## phosphosilicate glass (PSG) with P:Si = 1:8 (Si<sub>32</sub>P<sub>4</sub>O<sub>74</sub> model), one NH3 molecule, saddle point at a single cell's diffusion bottleneck, in an Si7O7 ring, centered 2.44 Å from the closest atom of the guest-free glass, closest contact d(H–O) = 2.03 Å
r2SCAN+rVV10 results
remark: the glass is a bond-switching model
harmonic wavenumber of the guest with the glass held still (highest mode): 3650 cm-1
harmonic wavenumber of the guest with the glass held still (2nd highest mode): 3590 cm-1
harmonic wavenumber of the guest with the glass held still (3rd highest mode): 3470 cm-1
harmonic wavenumber of the guest with the glass held still (4th highest mode): 1660 cm-1
harmonic wavenumber of the guest with the glass held still (5th highest mode): 1640 cm-1
harmonic wavenumber of the guest with the glass held still (6th highest mode): 1060 cm-1